First-principles data

Compound	Space group	System	Theory	Remark	Result
solid Ir(C5Me5)(allyl)(C2F5) (C2F5 has SMILES F[C-](F)C(F)(F)F)	-	molecular crystal, sp. gr. P1̄, Z(primitive) = 4	r2SCAN+rVV10//rev-vdW-DF2	the same calculation in rev-vdW-DF2 missed its lab check on differences between like compounds	electronic energy change on sublimation (no vibrational terms) 131.2 kJ/mol; molar enthalpy of sublimation at T = 298 K, taken as the electronic sublimation energy minus 2RT 126.3 kJ/mol
clean (110) surface of tungsten	-	reaction HfCp(NMe2)3 → C11H22HfN3* + H* (by C-H scission; HfCp(NMe2)3 = (cyclopentadienyl)tris(dimethylamido)hafnium) at a full inhibitor layer of butylphosphonic acid (bound by BuPO3H2 → PC4H10O3* + ½ H2; 5.4 per nm²), 1.48 nm² supercell, gas pressure 10 Pa	transition-state theory on rev-vdW-DF2//r2SCAN+rVV10	not checked against measurements; a surface atom is drawn up, over an unknown barrier; from a constrained structure, not a true saddle; the final products' energy is unknown; with estimated vibrations	log₁₀ of the net reaction rate per surface site (s⁻¹) at 150 °C, side reactions ignored -121.2; log₁₀ of the net reaction rate per surface site (s⁻¹) at 250 °C, side reactions ignored -99.4; log₁₀ of the net reaction rate per surface site (s⁻¹) at 350 °C, side reactions ignored -84.6
aqueous conversion of C6H7O7⁻ (singlet, protonated at alcohol O and carboxyl O ×2) to C6H7O7⁻ (singlet, closed by a hydrogen bond from an acidic OH to another of its oxygens, protonated at alcohol O and carboxyl O ×2)	-	ligand, in any protonation state: citrate	ωB97M-V/SMD//B3LYP-D4 with no outer waters	not checked against measurements	standard Gibbs energy change (ΔG°, 25 °C) -15.6 kJ/mol
individual Ru atom on free-standing graphene with a pore-6 defect (six atoms of one ring removed), its 6 edge atoms each decorated with a single F	-	-	RPBE on r2SCAN+rVV10 geometries	the same calculation in r2SCAN+rVV10 missed its lab check; a lower state that displaces an atom of the sheet isn't counted; a site away from the opening is lower	E_ads at the most favorable site, referenced to the isolated atom, positive for binding 1.02 eV; lowest-energy-site energy with respect to an adatom on the pristine monolayer -0.10 eV
amorphous In-Ga oxide (In:Ga = 3:1)	-	In atom (bonded to 5 O; 3.77 Å from the defect) at an O vacancy holding two H (charge +2; as one H on metal and a hydroxyl; the missing O was bonded to 2 In and 2 Ga; nearest metals Ga at 2.0 Å, In at 2.2 Å, Ga at 2.2 Å, In at 2.7 Å and Ga at 3.4 Å)	DFT (r2SCAN)	not checked against measurements; a learned potential made the glass; without the cell's charged background, about 0.2 eV higher per unit of positive charge; with the core hole its sign may differ	initial-state In 1s core-level binding energy shift relative to the In average in the defect-free film -0.03 eV; initial-state ΔBE(In 1s) vs. the same atom without the defect 0.07 eV
Ir(111) with adsorbed CH₂ and no other surface species or termination layer	-	associative (non-dissociative) adsorption at 0.98 nm⁻²	rev-vdW-DF2	at best metastable, as a reacted form is lower in r2SCAN+rVV10	shortest bond length between an C atom of the adsorbate and an Ir atom of the surface 2.07 Å
ferroelectric orthorhombic (Pca2_1) ZrO₂ with 3.12% uncompensated oxygen vacancies (per O site)	-	fully relaxed Zr₃₂O₆₂ supercell, single-domain, x_1 along the long axis and x_3 along P, with P referenced to fluorite	DFT (LDA)	not checked against measurements	e33 piezoelectric coefficient -2.17 C/m²; e31 piezoelectric coefficient -1.10 C/m²; e32 piezoelectric coefficient -1.66 C/m²; e15 piezoelectric coefficient -0.18 C/m²; e24 piezoelectric coefficient 0.75 C/m²
gaseous HfH2Cl⁺	-	singlet, cation of: chlorodihydridohafnium	ωB97X-D3(BJ)	-	harmonic vibrational frequency of mode 1 of 6 (ascending order) 409 cm⁻¹; harmonic vibrational frequency of mode 2 of 6 (ascending order) 462 cm⁻¹; harmonic vibrational frequency of mode 3 of 6 (ascending order) 481 cm⁻¹; harmonic vibrational frequency of mode 4 of 6 (ascending order) 630 cm⁻¹; harmonic vibrational frequency of mode 5 of 6 (ascending order) 1839 cm⁻¹; harmonic vibrational frequency of mode 6 of 6 (ascending order) 1850 cm⁻¹
detachment of trimethylenemethane from Ru(tmm)(CO) to form Ru(CO) on Ru(101̄5) (reactant and both products adsorbed)	-	tmm: trimethylenemethane	harmonic transition-state theory on optB88-vdW//rev-vdW-DF2	the same calculation in rev-vdW-DF2 missed its lab check on barriers	log10(kf/s⁻¹) at 200 °C 5.7; log10(kf/s⁻¹) at 300 °C 7.1; log10(kf/s⁻¹) at 400 °C 8.1; log₁₀(k_−1/s⁻¹), reverse step, per site with θ = 1 for each reacting adsorbate, T = 300 °C 7.0
Al₀.₇₅Sc₀.₂₅N in the NaCl (B1) structure with 18.8% silicon on the metal sites and compensating metal vacancies on 6.25% of them	-	fully relaxed Al₂₄Sc₁₂Si₉N₄₈ supercell, one special quasi-random structure	HSE06 on r2SCAN+rVV10 geometries	not checked against measurements	ΔE_VBM with respect to the wurtzite phase (aligned at anion sites) 0.46 eV; CBM offset from the wurtzite phase with alignment at the anions -0.93 eV
a-In-Zn-O (cation ratio In:Zn = 2:1)	-	Zn atom (bonded to 5 O; 3.97 Å from the defect) at an O vacancy (charge 0; the missing O was bonded to 3 In; nearest metals In at 1.6 Å, In at 2.0 Å, In at 2.3 Å, In at 3.6 Å and In at 3.6 Å)	HSE06 on r2SCAN geometries	such values missed their lab check; a learned potential made the glass; it may ionize in a larger cell	⁶⁷Zn quadrupolar coupling constant C_Q 11.0 MHz
iodine adatom layer on the silicon-terminated NbSi₂(101̄2) surface	-	lateral cell area: 1.53 nm²	RPBE//rev-vdW-DF2	not checked against measurements; the surface itself rearranges	mean formation energy per adsorbate at 6.5 per nm², against I2(g) -0.95 eV; mean formation energy per adsorbate at 7.8 per nm², against I2(g) -0.69 eV
bare TiN(100)	-	O atom (bonded to H and O; donating an H bond to N) of intact adsorbed H2O2, coverage 0.86 per nm²	r2SCAN+rVV10	at best metastable, as a reacted form is lower	bonded O–H distance 1.00 Å; length of the O–O bond 1.46 Å; H···A contact length of the donated hydrogen bond (A = N) 1.81 Å; vertical position with respect to the top non-H surface atom prior to adsorption 2.7 Å
the reaction CH2CHO* + O* → CHCHO* + OH* on Mo(321)	-	-	rev-vdW-DF2	not checked against measurements	reaction energy relative to isolated adsorbed species, without coadsorbate interactions 0.33 eV
polar orthorhombic (Pca21) HfO2	-	(001) film at +3% biaxial strain, single domain, axis 1 the long one and 3 along the polarization as counted from fluorite	DFT (PBEsol)	not checked against measurements	e33 piezoelectric coefficient -2.41 C/m²; e31 piezoelectric coefficient -3.92 C/m²; e32 piezoelectric coefficient -2.13 C/m²; e15 piezoelectric coefficient -0.81 C/m²; e24 piezoelectric coefficient 0.32 C/m²
gas-phase DEA pathway of GeCl₂(OH)₂ with GeCl₂(OH)⁻ as the ionic fragment and OH as the neutral fragment	-	-	ωB97M-V//ωB97X-D3(BJ)	not checked against measurements	thermochemical threshold at 0 K 0.63 eV
clean (111) surface of copper	-	reaction [C2H3O2]* + HfCl4 → Cl* + [C2H3O2]HfCl3* at a full inhibitor layer of acetic acid (bound by AcOH → C2H3O2* + ½ H2; 6.7 per nm²), less one molecule per cell,, slab cell with a surface area of 1.48 nm²	optB88-vdW//r2SCAN+rVV10	not checked against measurements	ΔE, separated reactants → adsorbed products -1.72 eV
A-La₂O₃	-	Co_La, energetically preferred configuration in each charge state	hybrid DFT (HSE06)	the supercell may bias an open shell's anisotropy; not checked against measurements	minimum principal component of the elastic dipole tensor for q = 0 (positive = expansive) -7.7 eV; middle principal value of the elastic dipole tensor Pij at q = 0 (positive = expands the crystal) -6.8 eV; maximum eigenvalue of the elastic dipole tensor Pij for q = 0 (positive = expansive) 1.9 eV
Si-I	-	Zn_Si-Zn_Si associate, charge 0, spin 1, about D3d symmetry, nucleus: Si with 4 Si at 2.36 Å, 3.83 Å from the atom with the most spin, mean of 6 alike	DD-PBE0 on HSE06 geometries	the ground state is unsure; probably depends on the cell's size; the isotropic part lacks core polarization	isotropic ²⁹Si hyperfine parameter A_iso -1.70 MHz; anisotropic ²⁹Si hyperfine constant b (A∥ = a + 2b) -1.09 MHz
GaN	P6₃mc	hexagonal wurtzite, (0001)[11̄00] shear superimposed on a constant hydrostatic tensile preload of 2 GPa, other stresses relaxed, stress and strain zeroed after preloading	DFT (r2SCAN)	-	Ga-N bond length (most elongated bond of this type) under a shear strain of 17.5% 1.990 Å; Ga-N bond length (most elongated bond of this type) under a shear strain of 21% 2.005 Å; Ga-N bond length (most elongated bond of this type) under a shear strain of 24.5% 2.023 Å; Ga-N bond length (most elongated bond of this type) under a shear strain of 28% 2.044 Å; Ga-N bond length (most elongated bond of this type) under a shear strain of 31.5% 2.074 Å; Ga-N bond length (most elongated bond of this type) under a shear strain of 33.4% 2.103 Å
hydroxylated α-cristobalite SiO₂(101) (single silanols, 4.9 OH/nm²)	-	O atom (in C7H19HfN2O; bonded to C and Hf; accepting an H bond from O) of the adsorbed product of the step O-Hf(NEtMe)3* + MeOH → O-Hf(NEtMe)2(OMe)* + HNEtMe (earlier: Hf(NEtMe)4 binds at O-H and loses NEtMe as HNEtMe), surface coverage 0.61 nm⁻²	r2SCAN ΔSCF on r2SCAN+rVV10 geometries	its lab check passed, but had no case like this; the product may have lower forms	BE(O 1s) relative to E_vac of the surface prior to adsorption (single-line experimental calibration) 536.79 eV; EB(O 1s) − EB(substrate O 1s) -1.18 eV; initial-state component of the O 1s binding energy shift with respect to the substrate line -0.63 eV; screening component of the substrate-referenced oxygen 1s binding-energy shift -0.55 eV
vacant O site near the boundary between non-crystalline Al₂O₃ and non-crystalline In₃GaZn₂O₈	-	1.7 Å into the amorphous In3GaZn2O8 from interface 2, total charge 0, reaction: the O vacancy + H2 → 2 H on its cations	DFT (r2SCAN)	one path at one site in one model; an end point may not be fully relaxed; only H's modes are counted; not checked against measurements	ΔE_ZPE‡ (forward, H) -0.107 eV; ΔE_ZPE‡ (forward, D) -0.075 eV; zero-point correction to the reverse barrier with hydrogen -0.102 eV; ZPE(transition state) − ZPE(final state) for deuterium -0.072 eV; ΔZPE of reaction for H -0.005 eV; difference in zero-point energy between products and reactants, with deuterium -0.003 eV
Ni3Bi2S2	C2/m	r2SCAN structure, axes c < b < a	r2SCAN + Boltzmann transport with a constant relaxation time	this method missed its lab check on Hall coefficients for a constant mean free path	ordinary RH at 295 K (low-field limit, directional average, negative if electron-like) 3.58 ×10⁻¹⁰ m³/C
β-Si₃N₄	-	Al_Si-Oᵢ associate, charge 0, spin 1/2, about C1 symmetry, nucleus: Si with 4 N at 1.73 to 1.74 Å, 3.29 Å from the atom with the most spin	r2SCAN on HSE06 geometries	-	Voronoi atomic spin population ρ 0.004 electrons
the aqueous cleavage of the Si-O bond of Si(OSi(OH)3)F2-OSi(OH)3 (a cluster model of SiO2) by water	-	3 further explicit waters, in pure water, associative path	ωB97M-V/C-PCM//B3LYP-D4	this method missed its lab check; the change with temperature is unreliable	per-bond log10 TST rate (rate in s⁻¹) in water alone at T = 80 °C 4.2; per-bond log10 TST rate (rate in s⁻¹) in water alone at T = 160 °C 4.1
low-density a-InGaZnO₄ model with ρ = 5.24 g·cm⁻³	-	Ga atom (neighbours O at 1.83, 1.84, 1.92 and 1.96 Å; nearest metal Zn at 3.12 Å; 1.78 Å from the defect) at an O vacancy (charge +2; the missing O was bonded to 2 Ga and 1 Zn; nearest metals Ga at 1.8 Å, Ga at 2.0 Å, Zn at 2.3 Å, Zn at 3.0 Å and Zn at 3.7 Å)	LAK ΔSCF on r2SCAN geometries	not checked against measurements; a learned potential made the glass; includes a lasting rearrangement of the glass; without the cell's charged background, about 0.2 eV higher per unit of positive charge	EB(Ga 2p) − ⟨EB(Ga 2p, defect-free film)⟩ 0.38 eV
an SnS-type monolayer of GeS	-	at +2% strain along the zigzag axis with the other axis held, relaxed from a polar start	DFT (LDA)	not checked against measurements	lattice constant along the armchair (AC) axis 3.965 Å; in-plane lattice constant along zigzag 3.789 Å; height difference h between the uppermost and lowermost atomic planes 2.40 Å; polar cation displacement along the armchair direction 0.329 Å; 2D polarisation P∥ parallel to the layer 341 pC/m; Z_eff per metal atom over its polar displacement 4.9 e
the reaction Ta(CH3CH(CH2)CH3)I4* → Ta(CH3C(CH2)CH3)I4* + H* on Al-terminated Al3Ta(110)	-	-	RPBE//rev-vdW-DF2	this method puts whole depositions too far uphill	reaction energy relative to isolated adsorbed species, without coadsorbate interactions 0.82 eV
Ge-Si oxidation reaction of Ge(GeH₃)₂(OH)-SiH₃ (a molecular model of SiGe) with aqueous peroxyacetic acid	-	reactants plus 3 explicit H2O, etchant conc. 1 M, multistep oxidative route	r2SCAN-D4/SMD//B3LYP-D4	this method missed its lab check; the vibrations don't confirm a saddle	Gibbs free energy of the first transition state (Si-O bond formation) relative to the separated reactants at 25 °C 68.7 kJ/mol
neutral Ar atom interacting with a neutral Ag atom in vacuum	-	lowest-energy state found, classical scattering from the repulsive branch, as a function of c.m. collision energy	scalar-relativistic ωB97M-V	not checked against measurements	diffusion cross-section Q⁽¹⁾ at E = 100 eV 4.04 Å²; diffusion cross-section Q⁽¹⁾ at E = 300 eV 2.45 Å²; diffusion cross-section Q⁽¹⁾ at E = 1000 eV 1.32 Å²; diffusion cross-section Q⁽¹⁾ at E = 3000 eV 0.648 Å²
OH-terminated amorphous Al₂O₃ (7.2 OH nm⁻²)	-	MoCl5 adsorbed on a full inhibitor layer of 1-octanethiol (bound by OctSH + OH* → C8H17S* + H2O; 4.5 per nm²), less one molecule per cell,, slab cell with a surface area of 1.11 nm²	transition-state theory on HSE06-D3(BJ)//r2SCAN+rVV10	not checked against measurements; one patch of a glass that a learned potential made; the slab has a lower form; with estimated vibrations	activation energy of non-dissociative desorption at 400 °C (Arrhenius) 1.53 eV; log10 of the rate constant for non-dissociative desorption in s⁻¹ at 250 °C 4.7; log10 of the rate constant for non-dissociative desorption in s⁻¹ at 400 °C 8.0; log10 of the rate constant for non-dissociative desorption in s⁻¹ at 550 °C 10.1
a-Ga-Zn-O (cation ratio Ga:Zn = 1:1)	-	Zn atom (bonded to 4 O; 3.89 Å from the defect) at interstitial H (charge +1; as a hydroxyl; nearest metals Ga at 2.2 Å, Zn at 2.4 Å, Zn at 2.5 Å, Zn at 2.6 Å and Ga at 2.7 Å)	HSE06 on r2SCAN geometries	such values missed their lab check; a learned potential made the glass	⁶⁷Zn quadrupolar coupling constant C_Q 9.9 MHz